Computed values

Compound; System; Functional; Remark; Result
free-standing (010) slab of monoclinic (P21/c) HfO2 with 6 cation layers; each surface carrying 2 added H2O per 26 Å²; r2SCAN+rVV10; "not checked against measurements; sensitive to the arrangement of H"; "absolute value of the vacuum-level discontinuity across the film 0.00 eV; ΔIP vs. bare film (bulk VBM reference, mean of both surfaces) -2.31 eV"
free-standing (100) slab of monoclinic (P21/c) ZrO2 with 6 cation layers; each surface carrying 2 added HCl per 28 Å²; PBEsol on r2SCAN+rVV10 geometries; "not checked against measurements; sensitive to the arrangement of H"; absolute value of the vacuum-level discontinuity across the film 0.00 eV
free-standing (010) slab of polar orthorhombic (Pca21) Hf0.5Zr0.5O2 with 6 cation layers; P along c, Hf and Zr ordered on alternate planes, 2 NH substituted for as many O per 27 Å² on each face; r2SCAN+rVV10; "not checked against measurements; sensitive to the arrangement of H"; "absolute value of the vacuum-level discontinuity across the film 0.00 eV; ΔIP vs. bare film (bulk VBM reference, mean of both surfaces) -1.51 eV"